Computed values

## BaPtAs<sub>2</sub>O<sub>8</sub> (C2/m), arsenic-site tin (SnAs), substitution level 1/6
BLYP results
total spin magnetic moment of the cell: 1 μ_B
largest atomic spin magnetic moment: 0.380 μ_B

## LuTeH(11-20) slab (P-6m2), 7.7 Å slab
SCAN+rVV10 results
ionization energy: 5.2 eV

## orthorhombic SiSe<sub>2</sub>, silicon-site cadmium (CdSi), substitution level 1/12
HSE06+D3(BJ) results
calculated widest DOS gap near the Fermi level E<sub>F</sub>: 2.037 eV
calculated HOMO-LUMO gap: 0.222 eV
total spin magnetic moment of the cell: 2 μ_B
largest atomic spin magnetic moment: 0.258 μ_B
measured: undoped SiSe2 (phase not stated): band gap = 2.4 eV

## Fe3C-type Pt<sub>3</sub>Si(001) slab, 11.0 Å slab
PET-OMAD-S (machine-learned potential) results
E<sub>surf</sub>: 1.9 J/m^2

## Mg<sub>2</sub>SnSiAs<sub>4</sub>(100) slab (I-4), 15.0 Å slab
PBEsol results
ionization energy: 5.0 eV

## SnSi<sub>3</sub>Ge<sub>4</sub>C<sub>8</sub> (Fmm2)
HSE06 results
mean atomic volume: 12 Å^3/atom

## BaSr<sub>2</sub>In<sub>3</sub> (P4/mmm)
PET-OMat-S (machine-learned potential) results
remark: doubtful: it relaxed to a cell whose proportions differ from the given one's by over 8%
lowest optical phonon frequency at Γ (imaginary shown as negative): 42.06 1/cm

## In<sub>3</sub>SnBi (P-1), tin-site lead (PbSn), substitution level 1/6
r²SCAN+rVV10 results
electronic DOS in a window of about ±0.4 eV centered on the Fermi energy: 0.383 states/eV per atom

## Cs<sub>2</sub>Al<sub>2</sub>As<sub>2</sub>O<sub>9</sub> (P-1), arsenic-site germanium (GeAs), substitution level 1/4
HSE06 results
calculated widest DOS gap near the Fermi level E<sub>F</sub>: 3.199 eV
calculated HOMO-LUMO gap: 2.604 eV
total spin magnetic moment of the cell: 1 μ_B
largest atomic spin magnetic moment: 0.794 μ_B

## fluorite PaO<sub>2</sub>(110) slab, 5.7 Å slab
HISS results
remark: doubtful: it includes the strain energy of another functional's geometry
E<sub>surf</sub>: 1.5 J/m^2

## Li<sub>2</sub>CoGeS<sub>4</sub> (Pc), cobalt-site iron (FeCo), substitution level 1/4
r2SCAN results
total spin magnetic moment of the cell: 13 μ_B
largest atomic spin magnetic moment: 3.391 μ_B

## Pb<sub>5</sub>SnS<sub>4</sub>Se<sub>2</sub>(10-10) slab (P-3m1), 10.9 Å slab
r2SCAN results
ionization energy: 4.8 eV